Calculated properties

tetragonal MgSiAs2(001) on tetragonal CdGeAs2(100), lattice match 3 by r²SCAN+rVV10 with HSE06 band edges (remark: not checked against measurements) -> valence offset (film less substrate) -0.44 eV, conduction offset (film less substrate) 0.86 eV